DFT results

1. the reaction SiF3* → SiF2* + F* on Mo(321): harmonic transition-state theory on optB88-vdW//rev-vdW-DF2 (remark: the same calculation in rev-vdW-DF2 missed its lab check on barriers) log10 of the forward rate constant in s⁻¹ at 200 °C 10.9, log10 of the forward rate constant in s⁻¹ at 300 °C 11.3, log10 of the forward rate constant in s⁻¹ at 400 °C 11.6, 300 °C reverse rate constant per site at unit coverages, log10(k/s⁻¹) 5.4
2. CH$_{3}$C(CH)CHC(CH)CH$_{3}$* + O* → CH$_{3}$C(C)CHC(CH)CH$_{3}$* + OH* step on the (10-15) surface of Ru: harmonic transition-state theory on r²SCAN+rVV10//rev-vdW-DF2 (remark: the same calculation in rev-vdW-DF2 missed its lab check on barriers) log10 of the forward rate constant in site⁻¹ s⁻¹ at 200 °C and unit coverages 3.2, log10 of the forward rate constant in site⁻¹ s⁻¹ at 300 °C and unit coverages 4.9, log10 of the forward rate constant in site⁻¹ s⁻¹ at 400 °C and unit coverages 6.2, 300 °C reverse rate constant per site at unit coverages, log10(k/s⁻¹) -0.8
3. surface reaction CH$_{2}$OH_ads → CH$_{2}$_ads + OH_ads on tetragonal MoSi$_{2}$(112), Si termination: harmonic transition-state theory on r²SCAN+rVV10//rev-vdW-DF2 (remark: the same calculation in rev-vdW-DF2 missed its lab check on barriers) log10 of the forward rate constant in s⁻¹ at 200 °C 2.9, log10 of the forward rate constant in s⁻¹ at 300 °C 4.5, log10 of the forward rate constant in s⁻¹ at 400 °C 5.6, 300 °C reverse rate constant per site at unit coverages, log10(k/s⁻¹) -9.1
4. reaction Ir(C2H4)(Cp)* → Ir(Cp)* + C2H4* on Ir(111): harmonic transition-state theory on RPBE//rev-vdW-DF2 (remark: the barrier may be far too high, as the path may not begin at the reactant's lowest pose) log10 of the forward rate constant in s⁻¹ at 200 °C 6.2, log10 of the forward rate constant in s⁻¹ at 300 °C 7.6, log10 of the forward rate constant in s⁻¹ at 400 °C 8.5, 300 °C reverse rate constant per site at unit coverages, log10(k/s⁻¹) -0.7
5. the reaction RhO(EtCp)* → RhO* + (EtCp)* on Rh(111): harmonic transition-state theory on optB88-vdW//rev-vdW-DF2 (remark: the same calculation in rev-vdW-DF2 missed its lab check on barriers; DFT didn't follow the whole path) log10 of the forward rate constant in s⁻¹ at 200 °C 3.1, log10 of the forward rate constant in s⁻¹ at 300 °C 4.6, log10 of the forward rate constant in s⁻¹ at 400 °C 5.8, 300 °C reverse rate constant per site at unit coverages, log10(k/s⁻¹) 7.1
6. the reaction SiHF* → SiH* + F* on Si-terminated IrSi(011) (axes b < a < c): harmonic transition-state theory on rev-vdW-DF2 (remark: this method missed its lab check on barriers) log10 of the forward rate constant in s⁻¹ at 200 °C 8.4, log10 of the forward rate constant in s⁻¹ at 300 °C 9.1, log10 of the forward rate constant in s⁻¹ at 400 °C 9.6, 300 °C reverse rate constant per site at unit coverages, log10(k/s⁻¹) 9.2
7. SiI$_{2}$CH$_{2}$CHCH$_{2}$* → CH$_{2}$CHCH$_{2}$* + SiI$_{2}$* on Si-terminated RhSi(011) (MnP-type, b < a < c): harmonic transition-state theory on rev-vdW-DF2 (remark: this method missed its lab check on barriers; the barrier may be far too high, as the path may not begin at the reactant's lowest pose) log10 of the forward rate constant in s⁻¹ at 200 °C 7.5, log10 of the forward rate constant in s⁻¹ at 300 °C 8.7, log10 of the forward rate constant in s⁻¹ at 400 °C 9.5, 300 °C reverse rate constant per site at unit coverages, log10(k/s⁻¹) 6.3
8. reaction AlI$_{3}$* + CuI* → AlI$_{4}$* + Cu* on the Al-terminated θ-CuAl$_{2}$(001) surface: harmonic transition-state theory on optB88-vdW//rev-vdW-DF2 (remark: the same calculation in rev-vdW-DF2 missed its lab check on barriers; further bonds break past the saddle) log10 of the forward rate constant in site⁻¹ s⁻¹ at 200 °C and unit coverages 2.7, log10 of the forward rate constant in site⁻¹ s⁻¹ at 300 °C and unit coverages 4.5, log10 of the forward rate constant in site⁻¹ s⁻¹ at 400 °C and unit coverages 5.7